First-principles data

orthorhombic Ru2CoAl3 [Cmmm] was studied in LDA, where its atomic volume equals 12.4 A^3/atom.
Within EV93, monoclinic SrCaMgSe3 [C2/c] (remark: doubtful) is found to have an electron band mass of 0.44 m0.
trigonal CaInFeF6 [P3m1] was studied in HSE06, where its formation energy from the elements equals -2.78 eV atom⁻¹.
Within r2SCAN, tetragonal PtRhB2 [I-4m2] is found to have a length of lattice vector a of 3.783 Å, a c-axis lattice parameter of 7.479 Å, a volumetric mass density of 9.917 g cm⁻³, a mean nearest-neighbour distance of 1.934 Å, a shortest bond length from Pt to its first coordination sphere of 2.143 Å and a maximum first-shell bond length around platinum of 2.143 Å.
Within M11-L, TiMoS4 [Pm] is found to have a computed band gap of 0.00 eV.
Within SevenNet-0 (machine-learned potential), orthorhombic CoAsTe [Pmn2_1] is found to have a formation energy from the elements of -0.29 eV atom⁻¹.
AgAuS2 [C2/m] (+2% uniaxial strain along [100]) was studied in HSE06+D3(BJ) (remark: doubtful), where its computed band gap equals 0.68 eV.
L12-ordered NiPt3 was studied in r2SCAN, where its maximum site-projected spin moment equals 1.032 μ_B.
Within rVV10, monoclinic InGaSe2I2 [Cm] (+0.75% isotropic strain within the (010) plane) (remark: without LO-TO splitting) is found to have a highest-frequency Γ mode without LO–TO splitting of 239 1/cm.
monoclinic Fe5Ga [C2/m] ([010] axis strained uniaxially by +2.4%) was studied in PBEsol, where its average DOS within approximately ±0.2 eV of the Fermi level equals 0.630 states/eV per atom, its electron spin polarization in an energy window around E_F equals 7.92 %, its maximum site-projected spin moment equals 2.299 μ_B, its strain energy equals 4.509 meV atom⁻¹ and its σ_uniaxial (tensile > 0) equals 5.489 GPa.
tetragonal Mg3CdZr4Zn4 [I4mm] was studied in SevenNet-l3i5 (machine-learned potential) (remark: doubtful: it relaxed to a cell whose proportions differ from the given one's by over 8%), where its atomic volume equals 20.0 A^3/atom.
Ba2AgMg [Amm2] was studied in r2SCAN, where its frequency of the lowest Γ-point optical mode (negative values denote imaginary frequencies) equals 47.94 1/cm.
Within BLYP, tetragonal Mg3Rh4Al [P4/mmm] (remark: doubtful: it includes the strain energy of another functional's geometry) is found to have a formation energy from the elements of -0.74 eV atom⁻¹.
Within r2SCAN+rVV10, rhombohedral Pb3Hg2Se5 [R3m] is found to have a directional harmonic mean hole mass ⟨1/m_h*⟩⁻¹ of 0.539 m0.
Within LDA, triclinic SeAt [P-1] (remark: doubtful: it relaxed to a cell whose proportions differ from the given one's by over 8%) is found to have a frequency of the lowest Γ-point optical mode (negative values denote imaginary frequencies) of 37.84 1/cm.
Within evGW@r2SCAN, RbPtO6I [P312] is found to have a computed smallest valence-to-conduction band gap at the same k-point of 5.128 eV.